RPA@r2SCAN run on zirconium nitride Zr4N3 (C2/m, monoclinic) finished: heat of formation = -1.6 eV atom⁻¹
PET-OMat-S (machine-learned potential) run on indium thallium aluminum antimonide In2Tl2Al3Sb7 (R3m, rhombohedral) finished: heat of formation = 0.0 eV atom⁻¹